Simulation summary

We ran DFT (r2SCAN) on a (211)-oriented surface of cubic Ga₄Ru₄Sr₃ (I4̄3m, cubic) (terminated by a half-occupied layer of Ga, with SrRuGa beneath) and found that its work function Φ is 3.41 eV. We ran DFT (r2SCAN) on a (101̄0)-oriented surface of hexagonal Nb₃FeS₆ (P6₃22, hexagonal) (FeNb₂S₄-terminated, with FeNb₂S₄ beneath) and found that its work function Φ is 4.48 eV. When a (101̄)-oriented surface of monoclinic Pt₂CuS₄ (P2/m, monoclinic) (Cu-terminated, with 2 S beneath) is calculated with DFT (r2SCAN), the work function Φ is 5.29 eV. When the (10-11) surface of Mn3Al10 (P63/mmc) (ending in 2 Al (out of 3 Al) over Mn2Al, 3 Al and 2 Al) is calculated with DFT (r2SCAN), the work function Φ is 4.33 eV. We ran DFT (r2SCAN) on a (100)-oriented surface of tetragonal Ga₂Ta₃ (P4/mbm, tetragonal) (terminated by a half-occupied layer of Ta, with Ga beneath) and found that its work function Φ is 4.06 eV. When a (010)-oriented surface of orthorhombic Sn₂Pt₂VSc (Pmn2₁, orthorhombic) (VPtSn-terminated, with Pt beneath) is calculated with DFT (r2SCAN), the work function Φ is 4.50 eV. We ran DFT (r2SCAN) on a (101̄1)-oriented surface of hexagonal SnAl₅Ba₅ (P6̄m2, hexagonal) (terminated by a half-occupied layer of Ba, with Al (out of BaAl) and BaAl beneath) and found that its work function Φ is 2.20 eV. When the (100) surface of V5As4 (I4/m) (ending in As over V) is calculated with DFT (r2SCAN), the work function Φ is 4.38 eV. When a (101)-oriented surface of orthorhombic RuTiSi (Ima2, orthorhombic) (RuSi-terminated, with TiRu beneath) is calculated with DFT (r2SCAN), the work function Φ is 4.69 eV. We ran DFT (r2SCAN) on a (110)-oriented surface of tetragonal Al₂Y₅Sb (I4/mcm, tetragonal) (terminated by a half-occupied layer of Y, with Al beneath) and found that its work function Φ is 3.37 eV. We ran DFT (r2SCAN) on a (100)-oriented surface of tetragonal TaTiGe₂Sb₂ (P4mm, tetragonal) (TiGeSb-terminated, with TaGeSb beneath) and found that its work function Φ is 4.25 eV. We ran DFT (r2SCAN) on a (001)-oriented surface of triclinic Ta₆S (P1̄, triclinic) (TaS-terminated, with Ta beneath) and found that its work function Φ is 4.10 eV. We ran DFT (r2SCAN) on a (112̄1)-oriented surface of hexagonal OsScGe (P6̄2m, hexagonal) (OsGe-terminated, with Sc beneath) and found that its work function Φ is 4.32 eV. We ran DFT (r2SCAN) on the (10-11) surface of ScZr2N3 (P-3m1) (ending in N over Zr, N and Sc) and found that its work function Φ is 3.04 eV. We ran DFT (r2SCAN) on a (201̄)-oriented surface of monoclinic Ga₃PdMg₃ (C2/m, monoclinic) (Mg-terminated, with Mg and Mg beneath) and found that its work function Φ is 3.49 eV. When the (001) surface of ZnMnScS4 (Imma) (ending in Zn over Mn2S4) is calculated with DFT (r2SCAN), the work function Φ is 5.69 eV. We ran DFT (r2SCAN) on a (100)-oriented surface of tetragonal Zn₅PtZr (P4/mmm, tetragonal) (terminated by a half-occupied layer of Zn, with ZrPtZn₂ beneath) and found that its work function Φ is 4.08 eV. When a (010)-oriented surface of monoclinic In₄Mg₇Ba₃ (C2/m, monoclinic) (In4Mg7Ba3-terminated, with In4Mg7Ba3 beneath) is calculated with DFT (r2SCAN), the work function Φ is 3.34 eV. We ran DFT (r2SCAN) on a (110)-oriented surface of tetragonal Cr₂BiCaO₈ (I4̄m2, tetragonal) (terminated by 2 O, with CaCr beneath) and found that its work function Φ is 5.01 eV. When a (111)-oriented surface of cubic GaNiFe₂ (F4̄3m, cubic) (terminated by a half-occupied layer of Fe, with Fe and Ni beneath) is calculated with DFT (r2SCAN), the work function Φ is 3.78 eV. When a (0001)-oriented surface of rhombohedral Ni₃Mg₂P (R3̄m, rhombohedral) (P-terminated, with Mg beneath) is calculated with DFT (r2SCAN), the work function Φ is 3.72 eV. We ran DFT (r2SCAN) on a (110)-oriented surface of monoclinic V₅MnO₁₂ (C2, monoclinic) (terminated by O (out of VO₂), with V, a half-occupied layer of O and O beneath) and found that its work function Φ is 6.06 eV. When the (100) surface of EuB6 (Pm-3m) (ending in B over 4 B) is calculated with DFT (r2SCAN), the work function Φ is 3.60 eV. Experiment gives EuB6 (Pm-3m) a work function of 4.9 eV (probably apparent work function, thermionic emission). We ran DFT (r2SCAN) on the (20-1) surface of La3Co2Al3 (C2/m) (ending in La over La and Al) and found that its work function Φ is 2.26 eV.